Simulation summary

With GGA-PBE, we obtain for RaFe2AsP (space group I4mm) (transition: Néel) an energy cost of spin disorder of 69 meV per spin, a retention of local moment size upon spin disordering of 93 % and a pressure of the spin-disordered paramagnetic state relative to the magnetically ordered state of -0.5 GPa.